First-principles data

| compound | system | theory | remark | result |
|---|---|---|---|---|
| the reaction MoCp2Cl2* → Mo(cyclo[CCHCHCHCH])CpCl2* + H* on Mo(110) precovered with 11.4 H per nm² | 1.75 nm² cell | harmonic transition-state theory on rev-vdW-DF2 | this method missed its lab check on clean surfaces' barriers; any barrier to entering the layer is left out; may be too fast, as any rise to the separated fragments isn't counted | log10 of the reaction probability per collision from the gas (300 °C, if the layer doesn't block it) 0.0 |
| dissociation of adsorbed BH2OC(CH3)(CHC(CH3)(O)) into acac* and BH2* on Ir(100) | acac: acetylacetonate | harmonic transition-state theory on RPBE//rev-vdW-DF2 | the barrier may be far too high, as the path may not begin at the reactant's lowest pose; a reactant or product has no intact minimum; further bonds break past the saddle | log10 of the reaction probability per collision from the gas (300 °C) -12.0 |
| reaction Rh(C2H4)2(acac)* → Rh(C2H4)(acac)* + C2H4* on Rh(111) precovered with 5.7 NH per nm² | 1.57 nm² cell, acac: acetylacetonate | harmonic transition-state theory on RPBE//rev-vdW-DF2 | the barrier may be far too high, as the path may not begin at the reactant's lowest pose; any barrier to entering the layer is left out; DFT didn't follow the whole path; may be too fast, as any rise to the separated fragments isn't counted | log10 of the reaction probability per collision from the gas (300 °C, if the layer doesn't block it) -33.7 |
| the reaction Ru(CH3)Cp(CO)2* → Ru(CH2)Cp(CO)2* + H* on Ru(0001) precovered with 6.3 CH3 per nm² | 1.59 nm² cell | harmonic transition-state theory on RPBE//rev-vdW-DF2 | the barrier may be too high, as the path starts above the reactants' lowest state; the layer rearranges into a higher form than its reference, and a lower one may exist; the search may have missed a lower arrangement of the layer; any barrier to entering the layer is left out; may be too fast, as any rise to the separated fragments isn't counted | log10 of the reaction probability per collision from the gas (300 °C, if the layer doesn't block it) -26.6 |